Computed values

the reaction Ru(acac)2(CO)2* → Ru(acac)2(CO)* + CO* on Ru(10-15) (acac: acetylacetonate) was studied in harmonic transition-state theory on r2SCAN+rVV10//rev-vdW-DF2 (remark: the same calculation in rev-vdW-DF2 missed its lab check on barriers; no saddle, as the path falls straight to the products), where its log10 k_fwd (s⁻¹) at 200 °C equals 12.4, its log10 k_fwd (s⁻¹) at 300 °C equals 12.4, its log10 k_fwd (s⁻¹) at 400 °C equals 12.4, its base-10 logarithm of the per-site reverse rate constant in s⁻¹ at 300 °C and unit coverages equals -11.3 and its log10 of the fraction of gas-phase collisions with the surface that lead to reaction at 300 °C equals 0.0.

Within r2SCAN+rVV10, the reaction La-O + HCl → La-Cl + H-O of one molecule with one La-O bond in LaAlO3 glass (for one 2.28 Å La–O bond chosen for its low-energy transition state, attacked La coordinated by 6 O, leaving O by 3 La, La–O–La angles 103° and 114° to that bond) (remark: a learned potential made the glass; other bonds change too; the molecule falls apart with no barrier; the attacked bond doesn't fully break) is found to have a ΔZPE of reaction (vs. free molecule + bare glass) of 0.16 eV.

the post-reaction complex of the silylation HfI4 + SiH2Cl2 → Hf(SiHCl2)I3 + HI in the gas phase (spin singlet) was studied in PW6B95-D3(BJ)//ωB97X-D3(BJ) (remark: not checked against measurements), where its enthalpy change from the free reactants at 298 K equals 135.6 kJ/mol.

Within DFT (r2SCAN), Cd on Ga's site next to interstitial F in wurtzite GaN (P63mc) (charge -1, C1 but nearly Cs symmetry, local vibrational mode: the 3rd highest of 8, mostly of atoms other than the defect's F) (remark: may lie within the host's longitudinal optical band) is found to have a fractional contribution to the kinetic energy of the mode from one nitrogen atom located 2.27 Å from the defect fluorine of 0.72 and a fraction of the mode's kinetic energy localized on the defect's F atom of 0.03.

gaseous Ga(Me-amd) (name: (N,N'-dimethylacetamidinato)gallium) was studied in G0W0@ωB97X-D3(BJ)//ωB97X-D3(BJ) (remark: not checked against measurements), where its IE of occupied level 8, numbered from the top with degenerate levels merged equals 14.4 eV, its IE of occupied level 9, numbered from the top with degenerate levels merged equals 14.7 eV, its IE of occupied level 10, numbered from the top with degenerate levels merged equals 15.6 eV, its IE of occupied level 11, numbered from the top with degenerate levels merged equals 16.2 eV, its IE of occupied level 12, numbered from the top with degenerate levels merged equals 16.3 eV and its IE of occupied level 13, numbered from the top with degenerate levels merged equals 17.3 eV.

Within harmonic transition-state theory on RPBE//rev-vdW-DF2, the reaction Si2Cl6* → SiCl2SiCl3* + Cl* on Si-terminated tetragonal MoSi2(112) precovered with 3.0 (Cp) per nm² (1.65 nm² cell) (remark: the layer rearranges into a higher form than its reference, and a lower one may exist; the search may have missed a lower arrangement of the layer; may be too fast, as any rise to the separated fragments isn't counted; the reactant is unbound in this method, so this means little) is found to have a log10 k_fwd (s⁻¹) at 200 °C of -3.5, a log10 k_fwd (s⁻¹) at 300 °C of -0.6 and a log10 k_fwd (s⁻¹) at 400 °C of 1.4.

An O atom (neighbours In at 2.10 Å (which has 5 O), In at 2.11 Å (6 O), In at 2.14 Å (5 O), In at 2.34 Å (6 O); 2.11 Å from the defect) at an O vacancy (charge +2; the missing O was bonded to 4 In; nearest metals In at 2.1 Å, In at 2.4 Å, In at 2.6 Å, In at 3.1 Å and In at 3.1 Å) in amorphous indium zinc oxide with an atomic In:Zn ratio of 5:1 (1 eV broadening, energies calibrated against the measured ZnO peak) was studied in r2SCAN with a full core hole (remark: not checked against measurements; a learned potential made the glass), where its O K-edge XAS peak cross-section (1st of 3 peaks) equals 1.25 Mb, its O K-edge XAS peak cross-section (peak 2 of 3) equals 0.65 Mb and its photoabsorption cross-section σ at the 3rd of 3 O K-edge peaks equals 0.51 Mb.

the gas-phase ligand exchange MoF6 + In(CH3)3 → Mo(CH3)F5 + In(CH3)2F was studied in PBE0-D3(BJ)//ωB97X-D3(BJ) (remark: not checked against measurements), where its enthalpy of reaction at 298 K equals 5.8 kJ/mol.